Simulation summary

crystal	space group	system	measured	theory	formation energy [eV per atom]
SnSb2O7	Cmmm, No. 65	-	-	r²SCAN+rVV10	-1.43
V2CrMn4Ga	I4/mmm	-	-	DFT-r2SCAN	-0.21
Mn2SnGe	Pmmn, No. 59	-	-	DFT-r2SCAN	-0.06
PtSc2S4	P-1, No. 2	-	-	r²SCAN+rVV10	-1.62
NbO2	P21, No. 4	NM calculation	NbO2 (I41/a): formation enthalpy = -796.2 kJ/mol, or -2.751 eV/atom (298 K)	DFT-r2SCAN	-2.74
Li4NbO5	P-1, No. 2	-	-	DFT-r2SCAN	-2.32
Mn8AsSe7	P-6m2, No. 187	-	-	DFT-PBEsol	-0.29
Ti2NbV	Fm-3m, No. 225	-	-	DFT-r2SCAN	0.06